DFT results

hexagonal La₂O₃ (space group P3̄m1, trigonal), Co_La center, charge q = 0, electron spin 2, symmetry ≈ Cs / DD-PBE0 on HSE06 geometries / net spin on all the Co atoms: 3.09 electrons / net spin on all the La atoms: 0.03 electrons / net spin on all the O atoms: 0.88 electrons